Simulation summary

Calculations on the cubic Ta2Co6B (111) surface [Fm-3m] (12.7 Å thick layer) with DFT (PBEsol) yield a mean distance to the nearest neighbour of 2.045 Å, a distance between the film's outermost nuclei of 10.59 Å and a shortest distance between two atoms of 1.888 Å.

With hybrid DFT (HSE06), we obtain for the monoclinic Ga2Ge2O7 (010) surface [P21/c] (14.6 Å thick layer) a mean distance to the nearest neighbour of 1.766 Å, a distance between the film's outermost nuclei of 13.78 Å and a shortest distance between two atoms of 1.697 Å.

With r2SCAN+rVV10, we obtain for a two-dimensional (2D) nanosheet of orthorhombic CoTeI [Pmmn] (3L) a mean distance to the nearest neighbour of 2.549 Å, a height between the outermost atoms of 22.50 Å and a mean spacing of the layers of 8.323 Å.

Calculations on the hexagonal Sc2ZrO (10-10) surface [P63/mmc] (13.6 Å thick layer) with DFT (r2SCAN) yield a mean distance to the nearest neighbour of 2.414 Å, a distance between the film's outermost nuclei of 12.44 Å and a shortest distance between two atoms of 2.137 Å.

With hybrid DFT (HSE06), we obtain for the monoclinic InGaAl2O6 (001) surface [C2/c] (7.8 Å thick layer) a mean distance to the nearest neighbour of 1.829 Å, a distance between the film's outermost nuclei of 6.951 Å and a shortest distance between two atoms of 1.720 Å.

With DFT (r2SCAN), we obtain for the tetragonal Ir5Co4 (110) surface [I4/mmm] (11.0 Å thick layer) (remark: not the ground state) a mean distance to the nearest neighbour of 2.560 Å, a distance between the film's outermost nuclei of 9.264 Å and a shortest distance between two atoms of 2.455 Å.

Calculations on a sheet of SbSe2 [P-3m1] (2 layers) with r2SCAN+D3(BJ) yield a mean distance to the nearest neighbour of 2.769 Å, a height between the outermost atoms of 9.553 Å and a mean spacing of the layers of 6.233 Å.

Calculations on the hexagonal CaLaPd4Ge2 (11-20) surface [P-6m2] (6.5 Å thick layer) with DFT (r2SCAN) yield a mean distance to the nearest neighbour of 2.613 Å, a distance between the film's outermost nuclei of 4.578 Å and a shortest distance between two atoms of 2.484 Å.

Calculations on a two-dimensional (2D) nanosheet of plumboselite (Pb3SeO5) [Cmc21] (2L) with r2SCAN+rVV10 yield a mean distance to the nearest neighbour of 1.998 Å, a height between the outermost atoms of 10.46 Å and a mean spacing of the layers of 5.371 Å.

Calculations on a film, in (10-10) orientation, of Hf2Co3Ge (thickness: approx. 9 Å, indexing: ordered cell, substitution: Cu for outermost Co) with DFT (PBEsol) yield a mean distance to the nearest neighbour of 2.479 Å, a height between the outermost atoms of 7.491 Å and a distance from a replaced site to the nearest atom of the rest of the film of 2.505 Å.

Calculations on the orthorhombic Fe2Ni (100) surface [Pnma] (10.0 Å thick layer) with DFT (r2SCAN) yield a mean distance to the nearest neighbour of 2.427 Å, a distance between the film's outermost nuclei of 8.979 Å and a shortest distance between two atoms of 2.358 Å.

With hybrid DFT (HSE06), we obtain for the orthorhombic Cu2SiS2Se (010) surface [Imm2] (16.5 Å thick layer) a mean distance to the nearest neighbour of 2.194 Å, a distance between the film's outermost nuclei of 14.85 Å and a shortest distance between two atoms of 2.073 Å.

Calculations on the (100) surface of TaMo8 [I4/mmm] (9.4 Å film) with DFT (r2SCAN) yield a mean distance to the nearest neighbour of 2.626 Å, a distance between the film's outermost nuclei of 7.668 Å and a shortest distance between two atoms of 2.527 Å.

With DFT (PBEsol), we obtain for the cubic CoNiZn2 (110) surface [Fm-3m] (8.0 Å thick layer) a mean distance to the nearest neighbour of 2.451 Å, a distance between the film's outermost nuclei of 6.481 Å and a shortest distance between two atoms of 2.426 Å.

With DFT (r2SCAN), we obtain for the tetragonal Rh5Cu (110) surface [P4/mmm] (3.8 Å thick layer) a mean distance to the nearest neighbour of 2.548 Å, a distance between the film's outermost nuclei of 1.864 Å and a shortest distance between two atoms of 2.541 Å.

Calculations on a film, in (10-10) orientation, of HfZr2C3 (roughly 11 Å in thickness, a {211} face of the cubic parent, outermost carbon substituted with silicon) with DFT (PBEsol) yield a mean distance to the nearest neighbour of 2.272 Å, a height between the outermost atoms of 11.85 Å and a distance from a replaced site to the nearest atom of the rest of the film of 2.716 Å.